| Crystal | Functional | Remark | Interfacial separation [Å] |
|---|---|---|---|
| BaF2(111)–Ru(0001) interface | r2SCAN+rVV10 | - | 2.32 |
| In(101) on LiTaO3(11−20) (lithium niobate structure) | r2SCAN+rVV10 | - | 2.22 |
| WO3(010)–Cu(111) interface | r2SCAN+rVV10 | - | 1.35 |
| anatase-type TiO2(101)–Pd(001) interface | r2SCAN+rVV10 | - | 1.75 |
| Pd(001) on W-ended W2B(001) (CuAl2 structure) | r2SCAN+rVV10 | - | 2.15 |
| WO3(−101)–Co(0001) interface | r2SCAN+rVV10 | - | 1.37 |
| SrSnO3(001)–Fe(110) interface | r2SCAN+rVV10 | the interface didn't stay intact | 1.25 |
| Sn(100) on LiYF4(101) (scheelite structure) | r2SCAN+rVV10 | - | 2.56 |
| Pt(111) on HfGeO4(001) (scheelite structure) | r2SCAN+rVV10 | - | 2.02 |
| baddeleyite-type ZrO2(111)–Pb(111) interface | r2SCAN+rVV10 | - | 2.62 |
| layered boron nitride-type BN(0001)–Mo(110) interface | r2SCAN+rVV10 | - | 2.01 |
| LaAlO3(11−20)–Co(0001) interface | r2SCAN+rVV10 | - | 1.64 |
| Ag(001) on Hf-ended SrHfO3(101) (orthorhombic perovskite structure) | r2SCAN+rVV10 | - | 2.29 |
| HfGeO4(001)–Tl(0001) interface | r2SCAN+rVV10 | - | 2.72 |
| baddeleyite-type HfO2(−111)–Ni(001) interface | r2SCAN+rVV10 | - | 1.38 |
| LiYF4(101)–RuAl(110) interface | r2SCAN+rVV10 | - | 1.91 |
| graphite-type C(0001)–Ir(001) interface | r2SCAN+rVV10 | - | 2.15 |
| KBr(110)–Fe(110) interface | r2SCAN+rVV10 | - | 2.53 |
| YTaO4(010)–Ir(001) interface | r2SCAN+rVV10 | - | 1.99 |
| LaOCl(001)–Ta(110) interface | r2SCAN+rVV10 | - | 2.01 |
| Ir(111) on Sr-ended SrSnO3(010) (orthorhombic perovskite structure) | r2SCAN+rVV10 | - | 2.47 |
| Ga(010) on ZnF2(100) (rutile structure) | r2SCAN+rVV10 | - | 1.57 |
| YF3(111)–Ta(110) interface | r2SCAN+rVV10 | - | 2.11 |
| Zr-terminated SrZrO3(101)–Co(0001) interface | r2SCAN+rVV10 | - | 2.27 |